r2SCAN+rVV10 gives C16H8F3NS3 (P-1) an electrons per atom (filled shells, C 2p) of 2.6, a band centre from the valence band top (filled shells, C 2p) of -5.51 eV, an electrons per atom (filled shells, H 1s) of 0.7, a band centre from the valence band top (filled shells, H 1s) of -6.34 eV, an electrons per atom (filled shells, N 2p) of 3.5 and a band centre from the valence band top (filled shells, N 2p) of -4.17 eV.